First-principles data

compound	space group	case	functional	remark	result
Ir2RhAl8	-	(001)-oriented slab, ~11 Å thick, indexed on the ordered crystal's axes	SG4	-	work function 4.59 eV
Y2FeIrGa4	Amm2	-	r2SCAN meta-GGA	not the ground state	formation energy -0.63 eV/atom
FeSi-type RuSi	P213	-	MACE-MPA-0 (machine-learned potential)	-	volume 13.2 Å³/atom
silicon monoselenide	Cmc2_1	atomically thin sheet, 3L	HSE06+D3	doubtful	calculated smallest direct gap 0.742 eV; hole mass (harmonic mean over directions) 0.322 m_e